Simulation summary

DFT-r2SCAN gives the Asᵢ defect in zinc-blende ZnS (space group F4̄3m) a Q_Bader(As), q = +2 of 0.54 e, a Q_Bader(As), q = +1 of 0.28 e and a Q_Bader(As), q = -1 of -0.36 e.
DFT-r2SCAN gives the As_Zn defect in SnZn₂O₄ (space group P4₁22) (4a site, CN = 6 (O), d_avg = 2.13 Å) a Q_Bader(As), q = +3 of 2.81 e and a Q_Bader(As), q = +1 of 1.73 e.